Vacancy-mediated Zn diffusion in Al3Ru2 (space group I4/mmm) (on Ru's site, paired with a vacancy of Ru, rich limits set by the pure elements or spontaneous vacancies, ignoring other compounds) was studied in optB86b-vdW on r²SCAN geometries (remark: the same calculation in r2SCAN missed its lab check; an upper bound; diffusion in real samples may be far faster), where its Q with thermal equilibrium vacancies (Ru-rich limit) equals 5.18 eV and its Q with thermal equilibrium vacancies (Al-rich limit) equals 3.50 eV.